Computed values

| Crystal | Symmetry | Case | Functional | Remark | Total spin moment m_s of the cell [Bohr magnetons] | Largest single-site spin moment (m_max) [Bohr magnetons] |
|---|---|---|---|---|---|---|
| Al7GaP8 | R3m | neutral P vacancy (V_{P}) (site 3 of 8), supercell of 48 atoms | PBEsol | doubtful: the moment doesn't fit the electron count, so bands are partly filled on this k-mesh | 0.506 | 0.059 |
| cubic barium metastannate | Pm-3m | neutral Sn vacancy (V_{Sn}), supercell of 40 atoms | MS2 | doubtful: the moment doesn't fit the electron count, so bands are partly filled on this k-mesh | 3.698 | 0.326 |